DFT-r2SCAN predicts that Rb₂MnH₅ (space group P4/mmm, No. 123) has a Bader volume averaged over Rb sites of 28.3 Å³, a Bader volume averaged over Mn sites of 11.9 Å³ and a Bader volume averaged over H sites of 12.6 Å³.
DFT-r2SCAN gives K₂FeP₂S₆ (space group P2₁/c, No. 14) a Néel temperature of 11 K, a mean-field estimate of the ordering temperature of 27 K, a Weiss constant θ of -29 K, a magnon bandwidth W of 3.6 meV, a maximum spin wave speed c_max of 3.1 km/s and a minimum spin-wave velocity of 0.61 km/s.
r2SCAN+U gives terbium orthoferrite (space group Pnma, No. 62) an elastic constant C44 of 91.6 GPa, an elastic constant C55 of 85.0 GPa and an elastic constant C66 of 120 GPa.
r2SCAN+rVV10 predicts that Tl₂SeBr₄Cl₂ (space group I4/mmm, No. 139) has an electron density-of-states effective mass of 1.1 m₀, an effective density of states for electrons at T = 300 K of 2.8e+19 cm^-3, a spacing of the two lowest CBs of 1.14 eV, a hole effective mass of 1.6 m₀, a mdh* of 5.2 m₀ and an effective DOS Nv (T = 300 K) of 3e+20 cm^-3.
r2SCAN+rVV10 predicts that Cs₂YPuS₄ (space group P2/m, No. 10) has an enthalpy of formation of -2.06 eV atom⁻¹.
r2SCAN+rVV10 gives RbNaWS₄ (space group P2₁/m, No. 11) an average volume per atom of 27.5 A^3/atom.
r2SCAN+U shifted to the HSE06 gap predicts that Ba₂CrO₄ (space group P2₁/c, No. 14) has a principal refractive index at 589 nm (axis inclined 9° to c) of 1.94, an index of refraction at 589 nm approximately perpendicular to the bc-plane of 1.99 and a b-axis refractive index at 589 nm of 2.02.
DFT-r2SCAN gives ZrPt₉Al₂ (space group P4/mmm, No. 123) an average QTAIM charge of Zr of 1.95 e, an average QTAIM charge of Pt of -0.69 e and an average QTAIM charge of Al of 2.13 e.
DFT-r2SCAN gives Bi2Cu2O2TeS (space group P4mm) an energy spacing of the two uppermost valence bands of 0.49 eV.
r2SCAN+rVV10 gives KBaTaS₄ (space group P2₁/m, No. 11) an energy spacing of the two uppermost valence bands of 0.02 eV.
DFT-r2SCAN predicts that Fe3Co2Ni3 (space group Immm) has an interband contribution to ε2 at 3 eV of 16 and an interband contribution to ε2 at 5 eV of 5.1.
r2SCAN + spin-orbit coupling gives Hf₂Pd₂AlBi (space group I-42d, No. 122) a spin-orbit-induced spin splitting in the valence band of 42 meV, a spin-splitting parameter α of the valence band of 0.23 eV Å, a SOC-induced conduction-band spin splitting of 12 meV and a conduction band spin splitting parameter αc of 0.28 eV Å.